Computed values

crystal	symmetry	system	functional	result
ScTi<sub>5</sub>Co<sub>6</sub>	#71	neutral antisite Co on the Ti sublattice (Co<sub>Ti</sub>) (site 2 of 3), 24-atom host supercell	r2SCAN meta-GGA	density of states within about 0.4 eV of the Fermi energy 0.480 states/eV per atom; electron spin polarization in an energy window around E<sub>F</sub> 54.85 %; net spin magnetic moment per cell 11.12 μB; largest on-site spin moment 2.033 μB
TiMo3Se6Te2	Imm2	Br substituting for Se (next to 3 Mo), 1 in 12	rVV10	density of states within about 0.4 eV of the Fermi energy 0.376 states/eV per atom
Y3Ru2Au	P4/mmm	-	SOGGA	density of states within about 0.4 eV of the Fermi energy 0.535 states/eV per atom
PtAuGa2	P-3m1	Ag substituting for Au, 1 in 9	DFT (PBEsol)	density of states within about 0.4 eV of the Fermi energy 0.358 states/eV per atom
Mg<sub>3</sub>WPt<sub>12</sub>	#123	substitutional Ca on the Mg site (Ca<sub>Mg</sub>) (site 1 of 2), 1 of 6 replaced	N12	density of states within about 0.4 eV of the Fermi energy 0.693 states/eV per atom
Ti<sub>4</sub>MoRu<sub>3</sub>	#123	-	HSE12s	density of states within about 0.4 eV of the Fermi energy 0.468 states/eV per atom
Mn<sub>2</sub>ZnO<sub>6</sub>	#162	-	DFT (PBEsol)	density of states within about 0.4 eV of the Fermi energy 0.441 states/eV per atom; electron spin polarization in an energy window around E<sub>F</sub> 97.86 %; largest on-site spin moment 1.921 μB
Sc2Pd2Sn	R-3m	neutral Sc-on-Pd antisite, 35-atom cell	r2SCAN meta-GGA	density of states within about 0.4 eV of the Fermi energy 0.461 states/eV per atom
Hf<sub>3</sub>Ti<sub>3</sub>GeSi<sub>2</sub>	#157	substitutional Ta on the Hf site (Ta<sub>Hf</sub>), 1 of 9 replaced	DFT (PBEsol)	density of states within about 0.4 eV of the Fermi energy 0.587 states/eV per atom
Mg<sub>3</sub>Ru<sub>3</sub>Ga<sub>2</sub>B	#189	-	HSE03	density of states within about 0.4 eV of the Fermi energy 0.361 states/eV per atom
NiBi2O6	Pnnm	-	HSE06 hybrid DFT	density of states within about 0.4 eV of the Fermi energy 0.189 states/eV per atom
Ta<sub>3</sub>W<sub>3</sub>Mo	#8	substitutional Bi on the W site (Bi<sub>W</sub>) (site 1 of 3), 1 of 12 replaced	HSE06 hybrid DFT	density of states within about 0.4 eV of the Fermi energy 0.528 states/eV per atom